First-principles data

crystal	symmetry	theory	formation energy from the elements [eV per atom]
GeSn3S7Se	P3m1	PBE+D3(BJ)	-0.44